{"formula": "KLaS₂", "sg": "R-3m", "case": "uniaxial strain ε = -3% along [1-100]", "xc": "r²SCAN", "mean transverse strain ε_trans [%]": 0.861}
{"formula": "In₃NAsSb", "sg": "P3m1", "case": "uniaxial strain ε = -1% along [1-100]", "xc": "r²SCAN", "mean transverse strain ε_trans [%]": 0.344}
{"formula": "Ba₂Sb", "sg": "I4/mmm", "case": "uniaxial strain ε = -0.5% along [110]", "xc": "r²SCAN", "mean transverse strain ε_trans [%]": 0.080}
{"formula": "2H-SiC", "case": "uniaxial strain ε = -0.8% along [1-100]", "xc": "r²SCAN", "mean transverse strain ε_trans [%]": 0.105}